Computed values

- β-silicon nitride, oxygen-phosphorus pair (Oᵢ–P_Si), charge 0, spin 1/2, about Cs symmetry, nucleus: N with 3 Si at 1.74 to 1.75 Å, 2.8 Å from the atom with the most spin, mean of 2 alike: HSE06 atomic p spin population ρ_p (PAW sphere) 0.045 electrons
- wurtzite aluminum nitride, vacancy-oxygen pair (Va_Al–O_N), charge +1, spin 3/2, about Cs symmetry, nucleus: N with 4 Al at 1.89 Å, 2.87 Å from the atom with the most spin, mean of 2 alike: HSE06 (remark: a state with opposed spins is lower; the ground state is unsure) atomic p spin population ρ_p (PAW sphere) 0.032 electrons